First-principles data

| formula | symmetry | system | functional | remark | surface energy γ [J/m2] |
|---|---|---|---|---|---|
| chalcopyrite magnesium silicon nitride | - | (110) facet, 4.9 Å film | AM05 | doubtful: it includes the strain energy of another functional's geometry | 2.1 |
| Ba1 Bi1 Sr1 | I4/mmm | (100) facet, 5.1 Å film | LDA | doubtful: it includes the strain energy of another functional's geometry | 0.6 |
| niobium phosphide (NbP) | I4<sub>1</sub>md | (110) facet, 7.0 Å film | MACE-MPA-0 (machine-learned potential) | - | 1.9 |
| As2 Co1 Fe1 | Pmn2<sub>1</sub> | (100) facet, 8.5 Å film | MACE-MPA-0 (machine-learned potential) | - | 1.3 |
| Th2S3-type titanium(III) oxide | Pnma | (100) facet, 7.8 Å film | LAK | doubtful: it includes the strain energy of another functional's geometry | 1.0 |
| InGaAlAs3 | P63mc | (10-10) surface, 3.5 Å film | MACE-MPA-0 (machine-learned potential) | - | 0.4 |
| Heusler FeCo<sub>2</sub>Ge | Fm-3m | (110) facet, 6.0 Å film | PBE | doubtful: it includes the strain energy of another functional's geometry | 1.8 |
| Cr1 Fe2 Ni1 Ti4 | R3m | (11-20) facet, 8.5 Å film | PBE | doubtful | 2.3 |
| Co2PtAl | I4/mmm | (100) surface, 7.3 Å film | EAM (force field) | - | 1.9 |
| Ti3Cu2Al | Pmmn | (010) surface, 12.5 Å film | PET-OMat-S (machine-learned potential) | - | 1.9 |
| C4 Hf3 Ti1 | R-3m | (11-20) facet, 8.0 Å film | LDA | - | 4.0 |
| Al1 Ga1 In1 P3 | P3m1 | (11-20) facet, 6.0 Å film | RPBE+D3 | doubtful: it includes the strain energy of another functional's geometry | 0.9 |
| Ag1 F2 Li1 | P6<sub>3</sub>/mmc | (11-20) facet, 5.9 Å film | PBE+D4 | doubtful: it includes the strain energy of another functional's geometry | 0.7 |
| lutetium fluoride (LuF<sub>3</sub>) | P-3m1 | (11-20) facet, 3.9 Å film | PET-OMat-S (machine-learned potential) | - | 0.2 |
| C1 N1 Nb2 | R-3m | (10-10) facet, 5.4 Å film | PBEsol | - | 2.9 |
| La1 Rh1 Si3 | I4mm | (100) facet, 12.7 Å film | SevenNet-0 (machine-learned potential) | - | 0.9 |